Formula; Symmetry; lab value; Method; Remark; Formation energy per atom [eV per atom]
VSiGe; P3212; -; PBEsol; -; -0.40
MgSeO₄; I4̄; MgSeO4 (phase not stated): formation enthalpy -971.32 kJ/mol (powder, 298.15 K, solution calorimetry); RPA@r2SCAN; -; -1.57
InB₂As₂Sb; Imm2; -; r2SCAN+rVV10; doubtful: it includes the strain energy of another functional's geometry; 0.15
Li₃Ag₂AuAt₆; P31m; -; AM05; doubtful: it includes the strain energy of another functional's geometry; -0.66
Ba₃Sr; Pmm2; -; PET-OMAD-S (machine-learned potential); -; 0.01
D022 TaPt₃; I4/mmm; -; PBEsol; -; -0.73
Rb₂GeSeTe; P2₁/m; -; optB88-vdW; doubtful: it includes the strain energy of another functional's geometry; -0.81
BaHgIn₃; I4̄m2; -; LDA; doubtful: it includes the strain energy of another functional's geometry; -0.46
NbMoAl₆; P4/mmm; -; HSE06; -; -0.41
HfGa₂Al; I4/mmm; -; WC; -; -0.38
BiSbAlS₄I; Cm; -; rVV10; -; -0.72
ZrAuAg2; Pmm2; -; optB88-vdW; doubtful: it includes the strain energy of another functional's geometry; -0.20